Compound & Space group & Method & Result \\
\hline
P$\bar{3}$m1 CaZn$_2$P$_2$(0001) on top of F$\bar{4}$3m AlP(111)B, lattice match 2 & - & r2SCAN+rVV10 with HSE06 band edges & band offset VBM(film) − VBM(substrate) 1.71 eV; band offset CBM(film) − CBM(substrate) 0.940 eV \\
CaAuGa & Pnma & DFT (r2SCAN) & formation energy per atom -0.77 eV/atom \\
bilayer TaRuSe4 & - & r2SCAN+rVV10 & out-of-plane interlayer stiffness 58.5 GPa/nm; tangential stiffness 20.6 GPa/nm; interlayer gap between outermost atomic planes 2.65 Å \\
Pm$\bar{3}$m TiRu(110)/R3c BiAlO$_3$(11$\bar{2}$0) & - & r2SCAN+rVV10 & d$_{min}$ (film–substrate) 1.97 Å; dipole potential step across the interface -0.502 eV \\
R3m MoS$_2$(0001) on top of P$\bar{3}$m1 Ge$_2$As$_2$Te$_5$(0001) & - & r2SCAN+rVV10 with HSE06 band edges & band offset VBM(film) − VBM(substrate) -0.705 eV; band offset CBM(film) − CBM(substrate) 0.254 eV \\
Cmc2$_1$ Al$_4$CO$_4$(110) on top of I$\bar{4}$2d CuGaS$_2$(103) & - & r2SCAN+rVV10 with HSE06 band edges & band offset VBM(film) − VBM(substrate) -1.88 eV; band offset CBM(film) − CBM(substrate) 1.14 eV \\
Fm$\bar{3}$m CsH(100) on top of P4$_2$/mnm SnO$_2$(100) & - & r2SCAN+rVV10 with HSE06 band edges & band offset VBM(film) − VBM(substrate) 3.12 eV; band offset CBM(film) − CBM(substrate) 3.49 eV \\
Fm$\bar{3}$m ZrC(100)/Pmmn CuTe(001) & - & r2SCAN+rVV10 & work of separation 0.500 J/m²; d$_{min}$ (film–substrate) 3.24 Å; contact potential difference -0.598 eV \\